{"compound": "methyl-functionalized amorphous SiO₂ (model of SiOCH) with 2.8 Si-CH₃/nm² and 1.4 OH/nm²", "system": "reaction O-H* + RuCpEt(CO)2 → O-RuEt(CO)2* + CpH (RuCpEt(CO)2 = dicarbonyl(cyclopentadienyl)(ethyl)ruthenium), 1.45 nm² cell, gas at 10 Pa", "method": "transition-state theory on ωB97M-V//r²SCAN+rVV10", "remark": "r2SCAN+rVV10 missed its lab check on sticking probabilities; one patch of a glass that a learned potential made; the slab may have a lower form", "Arrhenius activation energy of the reaction from the adsorbed state (250 °C) [eV]": 1.48, "log10 of the rate constant of the reaction from the adsorbed state in s⁻¹ (250 °C)": -1.4, "log10 of the reverse rate constant in s⁻¹ (250 °C)": 8.7, "log10 of the reaction probability per collision (250 °C)": -14.2}
{"compound": "bare Ru(0001) slab", "system": "reaction Hf(NMe2)4 → C8H23HfN4* + H* (by C-H scission; Hf(NMe2)4 = tetrakis(dimethylamido)hafnium) at a full inhibitor layer of trimethylamine (bound by NMe3 → C3H8N* + ½ H2; 3.2 per nm²), 1.57 nm² cell, gas at 10 Pa", "method": "transition-state theory on rev-vdW-DF2//r²SCAN+rVV10", "remark": "not checked against measurements; with estimated vibrations", "Arrhenius activation energy of the reaction from the adsorbed state (250 °C) [eV]": 1.19, "log10 of the rate constant of the reaction from the adsorbed state in s⁻¹ (250 °C)": -2.9, "log10 of the reverse rate constant in s⁻¹ (250 °C)": 7.8, "log10 of the reaction probability per collision (250 °C)": -16.5}
{"compound": "a-Al₂O₃ with a surface OH coverage of 7.2 per nm²", "system": "reaction O-H* + MoO2Cl2 → O-MoO2Cl* + HCl at a full inhibitor layer of butylamine (bound by BuNH2 + OH* → C4H10N* + H2O; 3.6 per nm²), 1.11 nm² cell, gas at 10 Pa", "method": "transition-state theory on r²SCAN+rVV10", "remark": "not checked against measurements; an unconfirmed saddle; one patch of a glass that a learned potential made; the slab has a lower form; with estimated vibrations", "Arrhenius activation energy of the reaction from the adsorbed state (400 °C) [eV]": 0.67, "log10 of the prefactor of the reaction from the adsorbed state in s⁻¹ (400 °C)": 13.2, "log10 of the rate constant of the reaction from the adsorbed state in s⁻¹ (400 °C)": 8.2, "log10 of the reverse rate constant in s⁻¹ (400 °C)": 11.9, "log10 of the reaction probability per collision (400 °C)": -2.3}
{"compound": "bare Mo(110)", "system": "reaction Hf(NMe2)4 → C8H23HfN4* + H* (by C-H scission; Hf(NMe2)4 = tetrakis(dimethylamido)hafnium), 1.12 nm² cell, gas at 10 Pa", "method": "transition-state theory on rev-vdW-DF2//r²SCAN+rVV10", "remark": "this method missed its lab check on sticking probabilities", "Arrhenius activation energy of the reaction from the adsorbed state (250 °C) [eV]": 0.30, "log10 of the rate constant of the reaction from the adsorbed state in s⁻¹ (250 °C)": 10.3, "log10 of the reverse rate constant in s⁻¹ (250 °C)": 2.4, "log10 of the reaction probability per collision (250 °C)": 0.0}